At the DFT (PBEsol) level, an Au substitutional on Fe (site 1 of 2) in Fe3Ni (I4/mmm, tetragonal) (1 in 27) (remark: doubtful) shows a total spin magnetic moment of the cell of 68.51 Bohr magnetons.
According to DFT (PBEsol), a Mo substitutional on Y in β-YPS (C2/m, monoclinic) (1 in 6) has a total spin magnetic moment of the cell of 3 Bohr magnetons.
At the r²SCAN+D3(BJ) level, a Br substitutional on Se (site 3 of 4) in In8Te3Se4S (P3m1, trigonal) (1 in 12) (remark: doubtful: the moment doesn't fit the electron count, so bands are partly filled on this k-mesh) shows a total spin magnetic moment of the cell of 0.627 Bohr magnetons and a largest atomic spin magnetic moment of 0.037 Bohr magnetons.
According to hybrid DFT (HSE06), a Cr substitutional on Pb in pyrite-type plumbic oxide (1 in 8) (remark: doubtful) has a total spin magnetic moment of the cell of 1.999 Bohr magnetons.